Computed values

At the RPA@r²SCAN level, Co4SiGe (space group #123) (remark: doubtful: it includes the strain energy of another functional's geometry) shows a ΔE_mix vs. Fm-3m Co2Si and Fm-3m Co2Ge of -2.432 meV atom⁻¹.